amorphous multicomponent oxide with In, Ga and Zn cations in a mole ratio of 1:1:2, In atom (neighbours O at 2.05, 2.11, 2.11, 2.12 and 2.13 Å; nearest metal Zn at 2.94 Å; 5.02 Å from the defect) at an O vacancy with one H 3.4 Å away (charge 0; as H on metal; the missing O was bonded to 2 Ga and 1 Zn; the metals nearest to the vacant site are Ga at 1.3 Å, Ga at 2.0 Å, Zn at 2.6 Å, Zn at 3.1 Å and Zn at 3.4 Å) / HSE06 on r2SCAN geometries (remark: not checked against measurements; a learned potential made the glass; this method's Ga and In couplings were 30 to 70% too small in two measured radicals; the isotropic part lacks core polarization; this form is never the stable one in HSE06) / isotropic ¹¹⁵In HFCC: 88.0 MHz / smallest-magnitude principal value of the ¹¹⁵In hyperfine tensor: 84.0 MHz / middle eigenvalue of the In-115 hyperfine matrix (ordered by magnitude): 85.0 MHz / principal value of A(¹¹⁵In) with the largest magnitude: 95.0 MHz